rVV10 gives an atomically thin sheet of CoAsO₄ (C2/m) (4-layer slab) a m_e* of 0.82 m_0.

r2SCAN+rVV10 gives the (100) surface of HfRhNiZn (I-4m2) (8.1 Å film) a surface energy γ of 2.39 J/m^2.

HISS gives a (001)-oriented film of AlY (approximately 11 Å thick, with In on the outermost Al sites) a work function Φ of 3.68 eV.

PBEsol gives Ir4Co6AgRh (Fmm2) (remark: doubtful) a magnetic moment of 0.79 μB/atom.

r2SCAN predicts that BaMn2PAs (I4mm) (remark: doubtful: it includes the strain energy of another functional's geometry) has a ΔE_f of -0.71 eV/atom.

r2SCAN gives PbY₆GeC₂ (Fm3̄m) a crystallographic density D_x of 6.057 g/cc, an average nearest-neighbor distance of 2.631 Å, an a of 9.720 Å, a mean interatomic distance between germanium and its 12 nearest neighbouring atoms of 3.436 Å and a mean interatomic distance between lead and its 12 nearest neighbouring atoms of 3.436 Å.

HSEsol predicts that a (1 0 0)-oriented CdMg₂Se₂Te surface (Cmc2₁) (19.6 Å slab) has an E_vac − E_VBM of 6.43 eV.

LDA gives a (112̄0)-oriented HgCd₄STe₄ surface (R3m) (6.8 Å slab) a calculated direct band gap of 1.289 eV.